DFT results

N2O6Pd, V_N^{×} in a sheet, 36-atom host supercell; DFT-r2SCAN (remark: doubtful); ionization potential (IP) 7.35 eV
AuGe2Zr2 [P4/mbm]; PET-OMat-S (machine-learned potential); elastic stiffness coefficient c44 87.42 GPa; VRH Poisson's ratio 0.318; polycrystalline longitudinal sound velocity 4.568 km s⁻¹; transverse wave speed cT in a polycrystalline solid 2.360 km s⁻¹; Debye temperature from elastic constants 296.4 K
IrLaSn3(100) surface [I4mm], 7.1 Å slab; HSE12s; computed band gap 0.00 eV
CsNbO8P2 [C2/m], P_i^{×}, 36-atom host supercell; DFT-HSE06; computed largest gap near EF 2.972 eV; computed energy gap between occupied and unoccupied states 0.495 eV; net μ_spin per cell 1 Bohr magnetons; largest single-site spin moment (m_max) 0.472 Bohr magnetons
Au2Cu3Pt2 [P-1], In_Au, 1/8 substitution; r²SCAN+rVV10 (remark: doubtful: it includes the strain energy of another functional's geometry); substitution energy -0.64 eV
Bi2CaO4(001) surface [C2/m], 18.3 Å slab; DFT-HSE06; computed band gap 3.12 eV
wurtzite MgTe, Ca_Mg, 1/18 substitution; HLE17; computed largest gap near EF 3.335 eV; computed energy gap between occupied and unoccupied states 3.335 eV; vs observed: undoped MgTe (β, wurtzite, P63mc): band gap 3.49 eV (direct)
FeSiTa(100) surface [Pnma], 6.1 Å slab; DFT-HSE06; workfunction 4.83 eV
MgCd2Hg2Te5 [Imm2]; DFT-r2SCAN; V/N 35.0 Å³/atom
Al9CuNiPt4 [Cm], V_Al^{×} (site 1 of 9), vs. pure elements, 45 atoms/cell; DFT-r2SCAN (remark: doubtful); formation enthalpy 1.96 eV
CCr2Si2Y2 [C2/m], Sb_Si, 1/8 substitution; DFT-PBEsol; substitution energy 0.77 eV
MoN [P6_3/mmc], La_Mo (site 1 of 2), 1/16 substitution; DFT-PBEsol; cell parameter a 2.867 Å; c-axis lattice parameter 11.45 Å; average bond length at the dopant site (6 nearest neighbors) 2.384 Å; ΔV_atom/V_atom 3.801 %
Al4Ga3InP8 [R3m], V_P^{×} (site 8 of 8), 48-atom host supercell; r²SCAN+rVV10; largest single-site spin moment (m_max) 0.119 Bohr magnetons
Cu4GaTe5 [Cm], Ga_Cu^{×} (site 1 of 4), 30-atom host supercell; DFT-r2SCAN; DOS near EF (about ±0.4 eV) 0.460 states/eV per atom
YSc2AlC [P4/mmm]; DFT-r2SCAN; DOS near EF (about ±0.4 eV) 0.297 states/eV per atom
Ca2Cu2Sn(010) surface [C2/c], 11.2 Å slab; DFT (LDA); DOS near EF (about ±0.4 eV) 0.449 states/eV per atom
Ge7Sn5 [P2], V_Ge^{×} (site 2 of 4), 24-atom host supercell; DFT-r2SCAN; average outward relaxation of the first-neighbor shell around the defect -0.524 Å; maximum atomic displacement in the host lattice 2.268 Å
AgMg6Pt5(001) surface [P2/m], 6.8 Å slab; PET-OMAD-S (machine-learned potential); surface energy γ 1.25 J m-2
HfSe6Sn2 [R-3], sheet, 2 monolayers; HSE06+D3; ionization potential (IP) 6.72 eV
HfPd2Pt [I4/mmm]; PET-OMat-S (machine-learned potential); E_form -0.90 eV/atom
AsCa2CdPZn [Pm]; DFT-PBEsol; V/N 22.9 Å³/atom
Sc3Cu2Al7 [C2/m], Sn substituting for Al (6-fold site), 1 in 21; HISS; DOS near EF (about ±0.4 eV) 0.287 states/eV per atom
C2NiPu(010) surface [Amm2], 9.0 Å slab; PBEsol+SOC; workfunction 3.91 eV
ScPd14Zn [P4/mmm]; r²SCAN+SOC; DOS near EF (about ±0.4 eV) 1.008 states/eV per atom
Bi2Ge2S5 [P-3m1]; r²SCAN+rVV10; conduction-band effective mass 0.23 mₑ
Ir4RuW5(110) surface [P4/mmm], 7.8 Å slab; r²SCAN+D3(BJ)-ATM+SOC; DOS near EF (about ±0.2 eV) 0.927 states/eV per atom
BaCa2Ga2Zn2 [R-3m]; DFT-PBEsol; DOS near EF (about ±0.4 eV) 0.537 states/eV per atom
Ni6SnTe2(100) surface [I4mm], 3.7 Å slab; DFT-PBEsol; surface energy γ 1.34 J m-2
Co3Cu6NiPt2 [Cm]; DFT-r2SCAN; density 11.46 g/cm³; nearest-neighbor distance averaged over all atoms 2.475 Å; cell parameter a 5.252 Å; unit-cell parameter b 8.545 Å; c-axis lattice parameter 6.632 Å; cell angle beta (conventional cell) 101.4 °
GaInNa2Se4(100) surface [I-4], 10.1 Å slab; DFT-HSE06; surface energy γ 0.42 J m-2
MgZn7SSe7 [Cm], neutral Mg-on-Zn antisite (site 5 of 5), 32-atom cell; DFT-PBEsol; average outward relaxation of the first-neighbor shell around the defect 0.091 Å; maximum atomic displacement in the host lattice 0.106 Å
Br4F2OsRb2 [C2/m], Ga_Os, 1/4 substitution; DFT-r2SCAN; substitution energy -2.43 eV